Simulation summary

LaYPtCu (space group #38), same cell size and shape as LaYPtPd / r2SCAN meta-GGA / dimensionless electron–phonon coupling λ_el-ph: 0.569 / conduction-electron mean free path at 300 K: 4.171 nm
K2Li2PtO4 (space group C2/m), +1% uniaxial strain along [001] / DFT (PBEsol) / E_strained − E_unstrained: 0.325 meV atom⁻¹ / tension-positive uniaxial stress: 0.863 GPa
NbV₂ (space group #227) / r2SCAN meta-GGA / atomic volume: 15.1 Å3/atom
Ta₄NbWC₃ (space group #156) / r2SCAN meta-GGA / E_form: -0.60 eV per atom
ordered AgGa₀.₅Al₀.₅O₂ (space group #82) / GAM / atomic volume: 14.1 Å3/atom
ZnGaPS (space group #160) / DFT (PBEsol) (remark: without LO-TO splitting) / highest phonon wavenumber at q = 0 (without LO–TO splitting): 373 1/cm
δ′-NbN / DFT-LDA / N(E) within ~0.2 eV of E_F: 0.201 states/eV per atom / Fermi-surface average of v_F: 4.866 10⁵ m/s
NaLiCdSnS₃Se (space group #1) / HSE06 hybrid DFT / average distance from Na to its 4 nearest neighbors: 2.721 Å
CdHgZnSe3 (space group P3m1) / r2SCAN meta-GGA (remark: without LO-TO splitting) / highest phonon wavenumber at q = 0 (without LO–TO splitting): 216 1/cm
IrAl₃ (space group #223) / HSE06 hybrid DFT (remark: doubtful: it includes the strain energy of another functional's geometry) / E_form: -0.75 eV per atom
IrPt4 (space group I4/m), +2% uniaxial strain along [110] / r2SCAN meta-GGA / N(E) within ~0.2 eV of E_F: 1.455 states/eV per atom / E_strained − E_unstrained: 3.786 meV atom⁻¹ / tension-positive uniaxial stress: 3.720 GPa
Ti₂CoIr₃ (space group #166) / SevenNet-0 (machine-learned potential) / incompressibility: 238 GPa
InSnCu₄ (space group #216), same cell size and shape as InNbCu₄ / MACE-MPA-0 (machine-learned potential) / minimum optical phonon frequency ω_min at the Γ point (imaginary modes negative): 76.90 1/cm
Au3GeS4 (space group I-42m) / HSE06 hybrid DFT / atomic volume: 21.9 Å3/atom
ordered Na₀.₅Li₀.₅AuF₄ (space group #12), ε_biax = +1.2% in the (001) plane / SevenNet-0 (machine-learned potential) / E_strained − E_unstrained: 0.920 meV atom⁻¹ / average in-plane stress (tensile positive): 0.792 GPa
Ge₃As₄ (space group #227) / r²SCAN+SOC / E_form: 0.26 eV per atom